Calculated properties

At the LDA level, trigonal SrMg2F6 (P-31m, #162) (remark: without LO-TO splitting) shows a highest-frequency Γ mode without LO–TO splitting of 488 cm^-1.

According to PBEsol+DMFT, CuMg2As2O8 (P-1) has a long-time d-shell moment in the paramagnet (maximum over sites) of 0.861 μB and a largest equal-time local magnetic moment of any d shell of 0.940 μB.